formula & space group & functional & formation energy [eV per atom] & lab value \\
\hline
Ti$_{2}$ZrSc$_{2}$N$_{5}$ & R$\bar{3}$m, No. 166 & PBEsol & -1.98 & - \\
TiCu$_{4}$S$_{4}$ & R3m, No. 160 & HSE06 & -0.76 & - \\
Cr$_{7}$FeN$_{8}$ & P2/m, No. 10 & r²SCAN & -0.75 & - \\
In$_{14}$Ni$_{12}$RbCs & P2/m, No. 10 & r²SCAN+rVV10 & -0.21 & - \\
Ru$_{3}$Pa & Pm$\bar{3}$m, No. 221 & r²SCAN & -0.37 & - \\
Ta14O17 & I4/mmm & r²SCAN & -2.31 & - \\
Nb$_{4}$BS$_{4}$ & I4/mcm, No. 140 & r²SCAN & -1.02 & - \\
CaGdTl2 & Fm-3m & r²SCAN & -0.47 & - \\
AlAs & Pbca & r²SCAN+rVV10 & -0.53 & AlAs (F-43m): formation enthalpy -27.8 kcal/mol (298 K) \\
Nb$_{3}$SrBr$_{9}$ & P$\bar{1}$, No. 2 & r²SCAN & -1.37 & - \\
Ca$_{15}$EuO$_{32}$ & Cm, No. 8 & r²SCAN & -2.08 & - \\
HgTe & P3221 & optB86b-vdW & -0.07 & HgTe (F-43m): formation enthalpy -33.9 kJ/mol (298 K) \\
CsRu4Al2As2 & P4/mmm & r²SCAN & -0.41 & - \\
Ti$_{4}$Na$_{2}$O$_{9}$ & P2$_{1}$/m, No. 11 & r²SCAN+rVV10 & -3.11 & - \\
Ta$_{7}$MnGd$_{8}$O$_{32}$ & C2, No. 5 & r²SCAN & -3.38 & - \\
ReW$_{4}$Si$_{10}$ & I4/mmm, No. 139 & r²SCAN & -0.29 & - \\